First-principles data

With r2SCAN0, we obtain for F at the O position (next to 2 Pt) in Ca₂PtO₄ (Pbam, no. 55) (sublattice concentration 1/16) a calculated widest gap near the Fermi level of 3.331 eV, a calculated gap between filled and empty levels of 3.331 eV, a net spin moment of the cell of 1 μB and a largest spin moment on one atom of 0.551 μB.
Calculations on PtPd₂Cu₉ (P4/mmm, no. 123) with r2SCAN meta-GGA yield a density of states within about 0.4 eV of the Fermi level of 0.379 states/eV per atom.
Calculations on Sc3CuZn3Si2 (P-62m) with DFT (PBEsol) yield a formation energy of -0.62 eV/atom.
Calculations on Fe at the Ni position in Ni₂PTe₂ (P6₃/mmc, no. 194) (sublattice concentration 1/12) with rVV10 yield a substitution energy of 0.20 eV.
With MS-PBEl, we obtain for the (11-20) surface of WAlN2 (P3m1) (4.5 Å film) (remark: doubtful: it includes the strain energy of another functional's geometry) a surface energy of 1.68 J/m2.
With rev-vdW-DF2, we obtain for NbPo2H (R3m) a hole mass (harmonic mean over directions) of 0.360 m_e, a shear modulus (Hill average) of 23.36 GPa, a Young's modulus (Hill average) of 59.20 GPa, an elastic constant C11 of 130.1 GPa and an elastic constant C12 of 45.40 GPa.
With r2SCAN meta-GGA, we obtain for the (101) surface of Zr4NbGa3 (I4/mcm) (7.0 Å film) a mean distance to the nearest neighbour of 2.757 Å, a distance between the film's outermost nuclei of 5.826 Å and a shortest distance between two atoms of 2.512 Å.
With r2SCAN+rVV10, we obtain for CoPt₃Se₆ (R-3, no. 148) a density of states within about 0.4 eV of the Fermi level of 0.418 states/eV per atom.
Calculations on In substituting for Mg (11-fold site) in BaMg6Ag4 (P-6m2) (1 in 18) with r2SCAN meta-GGA yield a lattice constant a of 7.975 Å, a lattice constant c of 4.569 Å, a mean distance from the doped site to its 11 nearest neighbours of 3.107 Å and a change in volume per atom of 0.072 %.
Calculations on the (001) surface of ZrTi3Nb3 (P21/m) (14.6 Å film) with r2SCAN meta-GGA yield a surface energy of 2.13 J/m2.
With HSE06 hybrid DFT, we obtain for Li12TaBi3O16 (R3m) a mean electron effective mass of 0.69 m_e.
With DFT (PBEsol), we obtain for Zr substituting for Ta in KTaO3 (C2/m) (1 in 6) a net spin moment of the cell of 1 μB and a largest spin moment on one atom of 0.431 μB.
Calculations on BaCuZn2 (R-3m) with HSE06 hybrid DFT yield a calculated band gap of 0.00 eV.
Calculations on Ta₄Rh₃ (P6/mmm, no. 191) with r2SCAN+D3(BJ)-ATM (remark: doubtful: the average over energy may be far from the value at the Fermi level itself, and can even change the other way) yield a density of states within about 0.4 eV of the Fermi level of 0.723 states/eV per atom.
Calculations on Co₆Pd(100) surface (I4/mmm, no. 139) (6.3-Å-thick slab) with vdW-DF yield a work function of 4.22 eV.
Calculations on CdZn₂S₃(100) surface (Imm2, no. 44) (3.9-Å-thick slab) with rev-vdW-DF2 yield an electron affinity of 3.72 eV.
Calculations on Pd at the Ta position in theta-tantalum nitride (12.5% Pd doping) with DFT (PBEsol) yield a density of states within about 0.4 eV of the Fermi level of 0.282 states/eV per atom.
Calculations on Mg₂Cu₃P (P6₃/mmc, no. 194) with r2SCAN meta-GGA yield a density of states within about 0.4 eV of the Fermi level of 0.201 states/eV per atom.
Calculations on Pd₄NiIn₅ (P4/mmm, no. 123) with r2SCAN meta-GGA yield a lattice constant a of 3.215 Å, a lattice constant c of 16.44 Å, a density of 10.35 g/cm³, a mean distance to the nearest neighbour of 2.795 Å and a shortest distance between two atoms of 2.725 Å.
Calculations on a neutral Fe antisite on the Pb site in Sr₂FePbO₆ (P2₁/c, no. 14) (40-site supercell, all Δμ = 0 relative to the elemental phases) with r2SCAN meta-GGA (remark: not the ground state) yield a formation energy of -1.74 eV.
Calculations on Pb₃Cd₂S₅ (C2/m, no. 12) with MS-PBEl yield a mean electron effective mass of 0.31 m_e.
Calculations on a neutral Zn vacancy (site 2 of 6) in Zn6SeTe5 (Pm) (24-atom cell) with r2SCAN meta-GGA yield a mean outward shift of the defect site's first shell of neighbours of -0.098 Å and a largest shift of a host atom of 0.160 Å.
With AM05, we obtain for the (110) surface of LaAuIn (Pnma) (8.1 Å film) a work function of 2.92 eV.
Calculations on Mg₃Sc₄Al(110) surface (P4/mmm, no. 123) (4.9-Å-thick slab) with r2SCAN meta-GGA yield a work function of 3.71 eV.